First-principles data

formula	symmetry	functional	work function Φ [eV]
orthorhombic ThGe2 (111) surface	Cmcm, orthorhombic	r²SCAN	3.48
rhombohedral LiSn2Te3 (0001) surface	R-3m, rhombohedral	r2SCAN+rVV10	5.15
orthorhombic Zr2GaSi3 (113) surface	Pmma, orthorhombic	r²SCAN	3.96
tetragonal Co2FeAl (102) surface	P4/mmm, tetragonal	r²SCAN	4.88